Calculated properties

Calculations on acid hydrolysis of the Si–N bond in the silicon nitride cluster model SiF3-NHSiH3 by H3O⁺ in aqueous solution (associative pathway, 4 additional explicit waters, etchant concentration 1 mol/L) with ωB97M-V/SMD//B3LYP-D4 (remark: this method missed its lab check; probably too high, as the hydronium must stay beside the bond; ωB97M-V's Si-N barriers are far below those from measured etch rates) yield a ΔG‡(25 °C, largest rise from reactants or any earlier minimum) of 38.3 kJ mol⁻¹, a per-bond log10 TST rate (rate in s⁻¹) for 1 M etchant at T = 25 °C of 6.1 and a per-bond log_10(k_TST/L mol⁻¹ s⁻¹) at 25 °C in the dilute limit of 6.1.
Calculations on N_O defect near the interface between amorphous Al2O3 and the amorphous InGaZnO4 beneath it (2-coordinated site (all Al) in amorphous Al2O3, 2.6 Å away from interface 2) with TASK (remark: one site in one model; not converged with the cell's size; its depth differs with its charge; the same calculation in HSE06 missed its lab check) yield an effective correlation energy U_eff at charge state +2 of 0.73 eV and an effective correlation energy U_eff at charge state +1 of 0.53 eV.
With ωB97M-V/SMD//B3LYP-D4, we obtain for the second transition state in the aqueous oxidation of the Si-C bond of SiF3-CH2SiH3 (a cluster model of SiC or SiCO) by peracetic acid (3 further explicit waters, etchant at 1 mol/L, multistep oxidation; at this point: C-O forms, Si-C breaks and O-O breaks) (remark: probably too high, as this functional overestimates saddles with a long O-O bond) a Wiberg bond index of the Si–C bond to the leaving group of 0.48, an intrinsic atomic orbital (IAO) charge on the Si center of 1.90 e and an intrinsic atomic orbital (IAO) charge of the departing carbon of -1.00 e.
With r²SCAN + defect scattering theory, we obtain for a defect pair of a missing Co atom and a vanadium interstitial defect in CoSi2 [Fm-3m] (in a hole beside the vacant site) (remark: not checked against measurements) a Δρ0/c in the dilute limit of 20.5 μΩ cm per at.%.
Calculations on Ga on As's site next to a vacancy of As in zinc-blende GaAs [F-43m] (net spin 1 μB at charge 0 and 0 μB at charge -1, in a metastable form at charge -1) with r2SCAN meta-GGA (remark: from an extrapolated curve; such barriers missed their lab check, and real ones can be far lower) yield a ΔEb for hole capture, q = -1 (classical, from potential energy curves along the configuration coordinate) of 0.11 eV.
Calculations on Si-site Cu impurity at the Frank partial bounding an extrinsic stacking fault in Si [Fd-3m] (Burgers vector 1/3⟨111⟩, line along ⟨110⟩, fault plane (111), core structure: 5/7 ring, with every atom fourfold, one defect per 15.4 Å of line) with r2SCAN meta-GGA (remark: this method missed its lab check) yield a defect–dislocation interaction energy at defect charge q = -1, with attraction counted as positive of 2.12 eV.
Calculations on Si3H8(ads) → SiH3SiH2SiH2(ads) + H(ads) on Me-amd-precovered (3.2 nm⁻²) Co/Si-terminated CoSi(100) (1.56 nm² cell, Me-amd: N,N'-dimethylacetamidinate) with rev-vdW-DF2 (remark: this method missed its lab check on clean surfaces' barriers; the layer rearranges into a lower form than its reference; the layer has a lower arrangement that the search missed) yield a reverse barrier height, Eb,rev, from products at infinite separation on the surface of 0.84 eV.
Calculations on a single aluminum adatom on molybdenum (110) subjected to 1.5% in-plane biaxial compression with RPBE (remark: not checked against measurements) yield a surface migration energy by the hopping mechanism, easiest direction of 0.440 eV.